We ran r2SCAN+rVV10 on the band of the O-H stretch of hydrogen-bonded OH bonded to Si (the lower in wavenumber of 2 such; one mode per cell) at the reacting site after the step O-H* + Hf(OiPr)4 → O-Hf(OiPr)3* + iPrOH on α-cristobalite SiO2(101) with 4.9 single silanols per nm² (1.6 nm² cell) (remark: not checked against measurements; the product may have lower forms) and found that its infrared band strength per cell for out-of-plane polarisation is 200 km/mol.

When the band of the bend of OH bonded to Ga and In (the 5th highest in wavenumber of 5 such; one mode per cell) at the reacting site after the step O-SiH2(NEt2)* + H2O → O-SiH2(OH)* + HNEt2 (earlier: SiH2(NEt2)2 binds at O-H and loses NEt2 as HNEt2) on amorphous InGaZnO4 with 6.9 OH per nm² (1.2 nm² cell) is calculated with DFT (PBEsol) (remark: not checked against measurements; one small patch, and a learned potential made the glass; the product may have lower forms; rough, from few k-points), the in-plane infrared intensity Ix + Iy per cell is 20 km/mol.

When the band of the rock of BH2 bonded to two Si (one mode per cell) at the reacting site after the step BH3(g) → BH2* + H* (at neighbouring atoms of two dimers in one row (bare Si and bare Si)) on otherwise H-terminated Si(001)-2×1 (computational cell 2.4 nm² in area) is calculated with r2SCAN+rVV10 (remark: not checked against measurements; the product may have lower forms), the infrared band strength per cell for out-of-plane polarisation is 0.0 km/mol.

When the band of the rock of CH3 bonded to Si (mixed with the antisymmetric Si-C stretch of CH3 bonded to Si; motion of the slab's own bonds; the 3rd highest in wavenumber of 3 such; 2 modes per cell) at the reacting site after the step N-H* + SiMe3(NMe2) → N-SiMe3* + HNMe2 on β-Si3N4(10-10) with 4.5 NH2 and 4.5 NH per nm² (1.3 nm² cell) is calculated with DFT (PBEsol) (remark: not checked against measurements; the product may have lower forms; less sure, as it couples to atoms that were held), the infrared band strength per cell for out-of-plane polarisation is 3.7 km/mol.